Calculated properties

NbMoCN (space group R3m), substitutional Sb impurity at the Mo site (Sb_Mo), on 1 of 7 sublattice sites; LDA (remark: doubtful: it includes the strain energy of another functional's geometry); substitution energy E_sub 4.10 eV